Computed values

According to rSCAN, Ca2IrSi (space group R3m) has a density of states within about 0.4 eV of the Fermi level of 0.693 states/eV per atom. At the GGA-PBEsol level, Pd substituting for Pt (PdPt) (site 2 of 3) in rhombohedral Pt5Cu3 (space group R-3m) (20% Pd-doped) shows a density of states within about 0.4 eV of the Fermi level of 0.727 states/eV per atom. At the mBEEF level, neutral interstitial N (N_i) in tetragonal Ba2GaBi5 (space group I4mm) (supercell size: 32 atoms) shows a density of states within about 0.4 eV of the Fermi level of 0.457 states/eV per atom. At the HISS level, a neutral Ca antisite on the Mg site (CaMg) in monoclinic CaMg2Zn9 (space group C2/m) (supercell size: 36 atoms) shows a density of states within about 0.4 eV of the Fermi level of 0.242 states/eV per atom. According to GGA-PBEsol, a neutral Pd vacancy (VPd) (site 1 of 3) in rhombohedral Pt3Pd5 (space group R-3m) (supercell size: 32 atoms) has a density of states within about 0.4 eV of the Fermi level of 1.574 states/eV per atom. According to GGA-PBEsol, Hf substituting for Sc (HfSc) in tetragonal Sc2NbPt9 (space group P4/mmm) (on 1 of 4 sublattice sites) has a density of states within about 0.4 eV of the Fermi level of 0.329 states/eV per atom. According to vdW-DF3-opt2, tetragonal Zr2MoRh (space group P4/mmm) has a density of states within about 0.4 eV of the Fermi level of 0.838 states/eV per atom. According to HSE06+D3(BJ), Cl substituting for S (ClS) (next to 3 Hf) in trigonal HfTaS2Se2 (space group P3m1) (on 1 of 8 sublattice sites) has a density of states within about 0.4 eV of the Fermi level of 0.359 states/eV per atom. According to r2SCAN-L, VC (space group P-6m2) has a density of states within about 0.4 eV of the Fermi level of 0.535 states/eV per atom, a spin polarisation near the Fermi level of 2.91 % and a largest spin moment on one atom of 0.708 μB. At the HISS level, a (11-20)-oriented surface of NiAs-type cobalt monoantimonide (space group P63/mmc) (film thickness 3.8 Å) shows a density of states within about 0.4 eV of the Fermi level of 0.376 states/eV per atom, a spin polarisation near the Fermi level of 48.35 % and a largest spin moment on one atom of 1.875 μB. At the GGA-PBEsol level, Lu substituting for Gd (LuGd) in monoclinic Ca2GdO3 (space group C2/m) (on 1 of 4 sublattice sites) shows a density of states within about 0.4 eV of the Fermi level of 0.331 states/eV per atom, a spin polarisation near the Fermi level of -17.21 %, a net spin moment of the cell of 6.902 μB and a largest spin moment on one atom of 6.866 μB. According to HSE, Cd substituting for Mg (CdMg) in rhombohedral Mg2AuZn3 (space group R-3m) (on 1 of 8 sublattice sites) has a density of states within about 0.4 eV of the Fermi level of 0.211 states/eV per atom. According to HSE, Zr substituting for Cu (ZrCu) in cubic TiCu2Al (space group Fm-3m) (on 1 of 16 sublattice sites) has a density of states within about 0.4 eV of the Fermi level of 0.388 states/eV per atom. According to optB88-vdW, As substituting for N (AsN) (site 3 of 4) in monoclinic ordered In2.5Ga0.5N2Sb (space group Cm) (25% As-doped) has a density of states within about 0.4 eV of the Fermi level of 0.185 states/eV per atom. According to GGA-PBEsol, monoclinic Ru6Pt (space group C2/m) has a density of states within about 0.4 eV of the Fermi level of 1.011 states/eV per atom. According to optB88-vdW, Ga substituting for Al (GaAl) in tetragonal YAlGe (space group I4/mmm) (on 1 of 10 sublattice sites) has a density of states within about 0.4 eV of the Fermi level of 0.433 states/eV per atom. At the HSE level, a neutral C self-interstitial (C_i) in triclinic Hf3Ta2NbC6 (space group P-1) (supercell size: 24 atoms) shows a density of states within about 0.4 eV of the Fermi level of 0.192 states/eV per atom. At the r²SCAN level, Ta2Pb2Se3S (space group Cm) shows a density of states within about 0.4 eV of the Fermi level of 0.350 states/eV per atom and an energy of mixing from TaPbSe2 and TaPbS2 in the P63/mmc structure of 1.839 meV/atom. At the TM level, tetragonal NbRh (space group P4/mmm) shows a density of states within about 0.4 eV of the Fermi level of 0.856 states/eV per atom. According to GGA-PBEsol, a neutral Ga vacancy (VGa) (next to 7 Ga, 6 Ni and 1 Sc) in monoclinic ScNi5Ga7 (space group C2) (supercell size: 26 atoms) (remark: doubtful: the average over energy may be far from the value at the Fermi level itself, and can even change the other way) has a density of states within about 0.4 eV of the Fermi level of 0.461 states/eV per atom. According to r²SCAN, Al substituting for Si in Ir2Si (space group Pnma) (1 in 8) has a density of states within about 0.4 eV of the Fermi level of 0.427 states/eV per atom. According to mBEEF, neutral interstitial C (C_i) in hexagonal BaIr (space group P63/mmc) (supercell size: 32 atoms) (remark: doubtful) has a density of states within about 0.4 eV of the Fermi level of 0.534 states/eV per atom. At the r²SCAN level, orthorhombic Zr2V2Cu3AgGa8 (space group Fmm2) (remark: doubtful: the cells may be in different spin or electronic states, so their differences needn't come from the stated change) shows a density of states within about 0.4 eV of the Fermi level of 0.544 states/eV per atom and an energy of mixing from ZrVCu2Ga4 and ZrVAg2Ga4 in the P4mm structure of 24.52 meV/atom. According to HSE, a neutral Nb vacancy (VNb) (site 1 of 2) in triclinic ordered NbW0.5Mo0.5Se4 (space group P1) (supercell size: 24 atoms) (remark: doubtful: the cells may differ in a second way, such as a distortion that only some of them made, so their differences needn't come from the stated change) has a density of states within about 0.4 eV of the Fermi level of 0.280 states/eV per atom.